Calculated properties

PET-OMAD-S (machine-learned potential) gives LaScAg2Cd2P4 in P3m1 a ΔE$_f$ of -0.63 eV atom⁻¹.
DFT (r2SCAN) gives Ba$_4$Sn$_2$SO$_7$ in C2/m a ΔE$_f$ of -2.36 eV atom⁻¹.